r2SCAN+rVV10 run on CsSiCl3 in No. 160 finished: crystallographic density Dx = 2.85 g/cm³, signed distance to the hull of all other phases (positive above) = 182 meV atom⁻¹, atomization energy per atom = 3.42 eV atom⁻¹
DFT (r2SCAN) run on K2PtP2 in No. 63 finished: E_form = -0.43 eV atom⁻¹